transition-state theory with Eckart tunneling on ωB97M-V//ωB97X-D3(BJ) gives the gas-phase ligand-exchange reaction TiI₄ + BCl₃ → TiClI₃ + BCl₂I (remark: not checked against measurements) a log₁₀ of the rate coefficient in cm³ molecule⁻¹ s⁻¹ at 100 °C in the high-pressure limit of -22.0, a log₁₀ of the rate coefficient in cm³ molecule⁻¹ s⁻¹ at 200 °C in the high-pressure limit of -20.4, a log₁₀ of the rate coefficient in cm³ molecule⁻¹ s⁻¹ at 300 °C in the high-pressure limit of -19.2 and a log₁₀ of the rate coefficient in cm³ molecule⁻¹ s⁻¹ at 400 °C in the high-pressure limit of -18.4. transition-state theory with Eckart tunneling on r2SCAN-D4//ωB97X-D3(BJ) gives the gas-phase oxidative addition RhCp + CH4 → RhH(CH3)Cp (remark: the same calculation in ωB97M-V missed its lab check on rates; needs a change of spin, so may be far slower; may be far slower at low pressure) a singlet-channel log₁₀[k∞(100 °C)/(cm³ molecule⁻¹ s⁻¹)] of -10.6, a singlet-channel log₁₀[k∞(200 °C)/(cm³ molecule⁻¹ s⁻¹)] of -11.0, a singlet-channel log₁₀[k∞(300 °C)/(cm³ molecule⁻¹ s⁻¹)] of -11.2 and a singlet-channel log₁₀[k∞(400 °C)/(cm³ molecule⁻¹ s⁻¹)] of -11.3. transition-state theory with Eckart tunneling on PBE0-D3(BJ)//ωB97X-D3(BJ) gives the reaction TaCl₅(g) + SiH₄(g) → Ta(SiH₃)Cl₄(g) + HCl(g) (remark: not checked against measurements) a log₁₀ of the rate coefficient in cm³ molecule⁻¹ s⁻¹ at 100 °C in the high-pressure limit of -30.8, a log₁₀ of the rate coefficient in cm³ molecule⁻¹ s⁻¹ at 200 °C in the high-pressure limit of -26.9, a log₁₀ of the rate coefficient in cm³ molecule⁻¹ s⁻¹ at 300 °C in the high-pressure limit of -24.3 and a log₁₀ of the rate coefficient in cm³ molecule⁻¹ s⁻¹ at 400 °C in the high-pressure limit of -22.4. transition-state theory with Eckart tunneling on CCSD(T)//ωB97X-D3(BJ) gives the gas-phase addition MoOF4 + BCl3 → Mo(BCl2O)ClF4 (remark: not checked against measurements; may be far slower at low pressure; its basis overbinds saddles with such heavy atoms, so the barrier is probably too low) a log₁₀ of the rate coefficient in cm³ molecule⁻¹ s⁻¹ at 100 °C in the high-pressure limit of -24.4, a log₁₀ of the rate coefficient in cm³ molecule⁻¹ s⁻¹ at 200 °C in the high-pressure limit of -22.3, a log₁₀ of the rate coefficient in cm³ molecule⁻¹ s⁻¹ at 300 °C in the high-pressure limit of -21.0 and a log₁₀ of the rate coefficient in cm³ molecule⁻¹ s⁻¹ at 400 °C in the high-pressure limit of -20.0. transition-state theory with Eckart tunneling on r2SCAN-D4//ωB97X-D3(BJ) gives the metathesis reaction PtCl₂(CO)₂(g) + SiH₃N(CH₃)₂(g) → Pt(N(CH₃)₂)Cl(CO)₂(g) + SiH₃Cl(g) (remark: not checked against measurements) a log₁₀ of the rate coefficient in cm³ molecule⁻¹ s⁻¹ at 100 °C in the high-pressure limit of -23.6, a log₁₀ of the rate coefficient in cm³ molecule⁻¹ s⁻¹ at 200 °C in the high-pressure limit of -22.1, a log₁₀ of the rate coefficient in cm³ molecule⁻¹ s⁻¹ at 300 °C in the high-pressure limit of -21.1 and a log₁₀ of the rate coefficient in cm³ molecule⁻¹ s⁻¹ at 400 °C in the high-pressure limit of -20.4. transition-state theory with Eckart tunneling on r2SCAN-D4//ωB97X-D3(BJ) predicts that the gas-phase oxidative addition Ru(tmm)(CO)2 + HI → RuH(tmm)I(CO)2 (tmm: trimethylenemethane) (remark: the same calculation in ωB97M-V missed its lab check on rates; in ωB97M-V at 300 °C it's limited by the product's own Gibbs energy, so only an upper bound; a species has a lower, rearranged form; needs a change of spin, so may be far slower; overstated, as the saddle lies below the reactants; may be far slower at low pressure; a species is a high-lying triplet, not what would really form) has a singlet-channel log₁₀[k∞(100 °C)/(cm³ molecule⁻¹ s⁻¹)] of -14.4, a singlet-channel log₁₀[k∞(200 °C)/(cm³ molecule⁻¹ s⁻¹)] of -13.8, a singlet-channel log₁₀[k∞(300 °C)/(cm³ molecule⁻¹ s⁻¹)] of -13.4 and a singlet-channel log₁₀[k∞(400 °C)/(cm³ molecule⁻¹ s⁻¹)] of -13.1. transition-state theory with Eckart tunneling on PW6B95-D3(BJ)//ωB97X-D3(BJ) gives the gas-phase reaction HN(CH3)2 + Si(OH)(OSiH3)3 → H2O + Si(OSiH3)3(N(CH3)2) (second reactant: a molecular model of a lone silanol; surface modeled: silica) (remark: not checked against measurements) a log₁₀ of the rate coefficient in cm³ molecule⁻¹ s⁻¹ at 100 °C in the high-pressure limit of -30.6, a log₁₀ of the rate coefficient in cm³ molecule⁻¹ s⁻¹ at 200 °C in the high-pressure limit of -27.7, a log₁₀ of the rate coefficient in cm³ molecule⁻¹ s⁻¹ at 300 °C in the high-pressure limit of -25.8 and a log₁₀ of the rate coefficient in cm³ molecule⁻¹ s⁻¹ at 400 °C in the high-pressure limit of -24.4. transition-state theory with Eckart tunneling on PBE0-D3(BJ)//ωB97X-D3(BJ) gives the bimolecular gas-phase abstraction step CH₃ + Al(CH₃)₃ → CH₄ + Al(CH₂)(CH₃)₂ a log₁₀ of the rate coefficient in cm³ molecule⁻¹ s⁻¹ at 100 °C in the high-pressure limit of -16.1, a log₁₀ of the rate coefficient in cm³ molecule⁻¹ s⁻¹ at 200 °C in the high-pressure limit of -15.4, a log₁₀ of the rate coefficient in cm³ molecule⁻¹ s⁻¹ at 300 °C in the high-pressure limit of -14.9 and a log₁₀ of the rate coefficient in cm³ molecule⁻¹ s⁻¹ at 400 °C in the high-pressure limit of -14.5. transition-state theory with Eckart tunneling on PBE0-D3(BJ)//ωB97X-D3(BJ) predicts that the gas-phase oxidative addition IrH(CO)3 + HCl → IrH2Cl(CO)3 (remark: the same calculation in ωB97M-V missed its lab check on rates; may be far slower at low pressure) has a log₁₀ of the rate coefficient in cm³ molecule⁻¹ s⁻¹ at 100 °C in the high-pressure limit of -17.9, a log₁₀ of the rate coefficient in cm³ molecule⁻¹ s⁻¹ at 200 °C in the high-pressure limit of -16.9, a log₁₀ of the rate coefficient in cm³ molecule⁻¹ s⁻¹ at 300 °C in the high-pressure limit of -16.3 and a log₁₀ of the rate coefficient in cm³ molecule⁻¹ s⁻¹ at 400 °C in the high-pressure limit of -15.8. transition-state theory with Eckart tunneling on PW6B95-D3(BJ)//ωB97X-D3(BJ) predicts that the gas-phase reaction Mo(CO)5 + HOSiH2OSiH2OH → MoH(OSiH2OSiH2OH)(CO)5 (second reactant: a molecular model of a pair of neighbouring silanols; surface modeled: silica) (remark: not checked against measurements; a proton relay through the neighboring OH wasn't searched, and can be far lower) has a log₁₀ of the rate coefficient in cm³ molecule⁻¹ s⁻¹ at 100 °C in the high-pressure limit of -25.9, a log₁₀ of the rate coefficient in cm³ molecule⁻¹ s⁻¹ at 200 °C in the high-pressure limit of -23.8, a log₁₀ of the rate coefficient in cm³ molecule⁻¹ s⁻¹ at 300 °C in the high-pressure limit of -22.3 and a log₁₀ of the rate coefficient in cm³ molecule⁻¹ s⁻¹ at 400 °C in the high-pressure limit of -21.3. transition-state theory with Eckart tunneling on PBE0-D3(BJ)//ωB97X-D3(BJ) predicts that the gas-phase reaction HfCpCl3 + B(OH)(OSiH3)2 → Hf(OB(OSiH3)2)CpCl2 + HCl (second reactant: a molecular model of boron's hydroxyl; surface modeled: silica) (remark: not checked against measurements) has a log₁₀ of the rate coefficient in cm³ molecule⁻¹ s⁻¹ at 100 °C in the high-pressure limit of -19.4, a log₁₀ of the rate coefficient in cm³ molecule⁻¹ s⁻¹ at 200 °C in the high-pressure limit of -18.8, a log₁₀ of the rate coefficient in cm³ molecule⁻¹ s⁻¹ at 300 °C in the high-pressure limit of -18.4 and a log₁₀ of the rate coefficient in cm³ molecule⁻¹ s⁻¹ at 400 °C in the high-pressure limit of -18.1. transition-state theory with Eckart tunneling on r2SCAN-D4//ωB97X-D3(BJ) predicts that the gas-phase reaction Si(CH3)3(OCH3) + B(OH)(OSiH3)2 → Si(CH3)3(OB(OSiH3)2) + CH3OH (second reactant: a molecular model of boron's hydroxyl; surface modeled: silica) (remark: not checked against measurements) has a log₁₀ of the rate coefficient in cm³ molecule⁻¹ s⁻¹ at 100 °C in the high-pressure limit of -31.1, a log₁₀ of the rate coefficient in cm³ molecule⁻¹ s⁻¹ at 200 °C in the high-pressure limit of -28.0, a log₁₀ of the rate coefficient in cm³ molecule⁻¹ s⁻¹ at 300 °C in the high-pressure limit of -26.0 and a log₁₀ of the rate coefficient in cm³ molecule⁻¹ s⁻¹ at 400 °C in the high-pressure limit of -24.6.